r²SCAN gives W_Ti in TiZr2HfN4 (space group P-6m2) (1 out of 4) an electronic density of states near the Fermi level (within about 0.4 eV) of 0.309 states/eV per atom. r²SCAN predicts that Li_i[0] in cotunnite-type MnF2 (24-atom supercell) (remark: not the ground state) has a greatest distance moved by any host atom of 0.786 Å. HSE gives ZrSrSbAsO8 (space group Cm) a calculated density of 4.375 g/cm^3, an average distance from each atom to its closest neighbor of 1.847 Å, a unit-cell edge length a of 8.663 Å, a b-axis length of 5.793 Å, a cell length c of 7.617 Å and an angle between the a and c axes of the conventional cell of 90.77 degrees. PET-OMAD-S (machine-learned potential) gives VCs2OF5 (space group I4mm) a GH of 6.16 GPa, a modulus of elasticity (Hill average) of 16.43 GPa, a C11 of 25.52 GPa, a C12 of 12.24 GPa, a C13 of 12.24 GPa and a C33 of 23.91 GPa. HSE predicts that PtFeCaSr3O8 (space group Amm2) has a net spin moment of 0.3 μB per atom. mBEEF gives Si_Al (site 2 of 3) in orthorhombic Al6Mn (x_Si = 8.33%) an electronic density of states near the Fermi level (within about 0.4 eV) of 0.324 states/eV per atom. LDA predicts that a (100)-oriented Ni6RhW surface (space group I4/mmm) (7.3 Å thick film) (remark: doubtful) has a workfunction of 4.9 eV. MACE-MPA-0+D3(BJ) (machine-learned potential) predicts that a (11-20)-oriented HgCaO2 surface (space group R-3m) (3.6 Å thick film) has a γ_surf of 0.7 J m⁻². PET-MAD-S 1.6 (machine-learned potential) predicts that TiHfGe2Se8 (space group I-4) has a shear sound speed (polycrystalline) of 2.078 km/s and a Debye temperature (elastic) of 247.6 K. MACE-MPA-0 (machine-learned potential) gives Rh2FeGe (space group I4/mmm) a mean atomic volume of 14 Å^3/atom. MS0 gives Cu_Os in Os2Th (space group Fd-3m) (1 out of 16) an electronic density of states near the Fermi level (within about 0.4 eV) of 0.951 states/eV per atom. HSE gives a (110)-oriented AuScBaS3 surface (space group Cmcm) (11.3 Å thick film) an ionization energy of 5.6 eV. LDA gives P_O (site 2 of 4) in Bi2SrO4 (space group C2/m) (1 out of 16) a calculated largest spacing between adjacent energy levels near the Fermi level of 1.374 eV and a calculated ε(lowest unoccupied) − ε(highest occupied) of 0.102 eV. TPSS predicts that Zn_Sn in SnTi3 (space group Pm-3m) (x_Zn = 25%) has an electronic density of states near the Fermi level (within about 0.4 eV) of 1.388 states/eV per atom. HSE12 predicts that a sheet of ThOI2 (space group R3m) (4L) has an electron affinity of 3.8 eV. r²SCAN predicts that v_Sb[0] (site 2 of 3) in Ga2In4As3Sb3 (space group P3m1) (vs. pure elements, 36 atoms/cell) (remark: doubtful) has a formation energy of 2.0 eV. GGA-PBEsol predicts that LaPt2ZnSi (space group P4/nmm) (remark: without LO-TO splitting) has a highest optical phonon frequency at Γ of 372 1/cm. HSE gives the (11-20) surface of Mn4ZnGaC2 (space group P-6m2) (5.7 Å film) a net spin moment of 1.5 μB per atom. r²SCAN+SOC gives Cd_Al in γ′-AlPt3 (1 out of 8) an electronic density of states near the Fermi level (within about 0.4 eV) of 0.611 states/eV per atom. r²SCAN gives Sn2Pb3Se4Te (space group R3m) a reciprocal of the direction-averaged inverse hole effective mass of 0.121 m_e. r²SCAN+rVV10 predicts that Mn_Cu in 2H-CuScO2 (space group P6_3/mmc) (1 out of 8) has a net spin magnetization integrated over the cell of 4 μB and a largest single-site spin moment (m_max) of 3.550 μB. r²SCAN predicts that Ag2Sr2AsSb (space group Amm2) has a unit-cell edge length a of 8.542 Å, a b-axis length of 4.667 Å, a cell length c of 8.081 Å, a calculated density of 6.058 g/cm^3, an average distance from each atom to its closest neighbor of 2.926 Å and a mean interatomic distance between strontium and its 12 nearest neighbouring atoms of 3.438 Å. GGA-PBEsol gives Hf_Y in Ga7PdY2 (space group C222) (1 out of 6) (remark: doubtful: it relaxed to a cell whose proportions differ from the given one's by over 8%) an electronic density of states near the Fermi level (within about 0.4 eV) of 0.347 states/eV per atom. LDA gives v_In[0] (site 1 of 2) in ordered In0.375Ga0.625As (space group Fmm2) (vs. pure elements, 32 atoms/cell) (remark: doubtful: it includes the strain energy of another functional's geometry) a formation energy of 3.2 eV.